First-principles data

With PBEsol, we obtain for the band of the O-H stretch of OH bonded to Hf (the 2nd highest in wavenumber of 3 such; one mode per cell) at the reacting site before the step Hf-O-H* + Zr(NMe2)4 → Hf-O-Zr(NMe2)3* + HNMe2 (earlier: HfCl4 binds at O-H and loses Cl as HCl, then H2O replaces the grafted group's Cl with OH, releasing HCl (three times)) on alpha-cristobalite SiO2 (101) surface carrying 4.9 × 10¹⁴ single silanols/cm² (1.6 nm² per periodic cell) (remark: not checked against measurements; rough, from few k-points) an infrared intensity per cell, sum of the two in-plane polarizations of 140 km/mol.